Calculated properties

zincite (zinc monoxide), Pd$_{\mathrm{i}}$ migration, path: the lowest for long-range travel, charge 0
functional: PBEsol
remark: a rival form or path lies close; not checked against measurements
migration volume (positive if pressure raises the barrier): 0.2 Å³
slope of the migration barrier with tensile biaxial strain in the (001) plane: -9 meV/%
slope of the migration barrier with tensile strain under uniaxial stress along [100] (minimum over orientations): -6 meV/%
slope of the migration barrier with tensile strain under uniaxial stress along [100] (maximum over orientations): 4 meV/%